According to PBEsol, interstitial F in a stack of monoclinic HfO2(010) between TiN(001) electrodes with 7.5 extra O per nm² (interface #1, 0.6 Å from the electrode's outermost atomic layer, 9.4×10¹³/cm²) (remark: one site in one model; includes a wider rearrangement of the stack; only its sign was checked against measurements) has a change in electron barrier height, ΔΦB,n (positive = higher EWF) of 0.15 eV.
According to HSE06, F substituting for O in a stack of amorphous Al2O3 sandwiched between TaN(001) electrodes (2.0 Å from the outermost atomic plane of the electrode at interface 1, coordinated by 2 Al and 1 Ta, 8.0×10¹³ cm⁻²) (remark: one site in one model; only its sign was checked against measurements) has a change in electron barrier height, ΔΦB,n (positive = higher EWF) of -0.22 eV.
At the r2SCAN level, an interstitial O atom in a stack of amorphous Al2O3 between two Mo(110) electrodes, with 6.2 excess O atoms per nm² (3.5 Å from the electrode surface plane at interface 1, inside amorphous Al2O3, 8.9×10¹³ cm⁻²) (remark: one site in one model; the defect moves or rebonds away from this site; only its sign was checked against measurements) shows a change in electron barrier height, ΔΦB,n (positive = higher EWF) of 0.31 eV.
According to PBEsol, an orthorhombic Hf0.5Zr0.5O2 MIM capacitor with (111)-oriented TiN electrodes, 5.6 added O atoms per nm² and one Ti replaced by Si (at interface 1 in the electrode's terminating plane, bound to 3 N + 3 O, defect density 6.3×10¹³ per cm²) (remark: one site in one model; the oxide holds a little charge at the Fermi level; only its sign was checked against measurements) has a change in electron barrier height, ΔΦB,n (positive = higher EWF) of -0.02 eV.
According to HSE06, interstitial H in a stack of orthorhombic Hf0.5Zr0.5O2 between W(001) electrodes with 6.0 more O per nm² (interface #2, 0.9 Å from the electrode's outermost atomic layer, 7.5×10¹³/cm²) (remark: one site in one model; only its sign was checked against measurements) has a change in electron barrier height, ΔΦB,n (positive = higher EWF) of 0.11 eV.
According to PBEsol, F at N's lattice site in an m-ZrO2(010) stack between TiN(001) electrodes, excess O 5.5 nm⁻² (interface 1, first electrode layer from the oxide, 5 titanium neighbours, N = 9.2×10¹³ cm⁻²) (remark: one site in one model; only its sign was checked against measurements) has a change in electron barrier height, ΔΦB,n (positive = higher EWF) of -0.04 eV.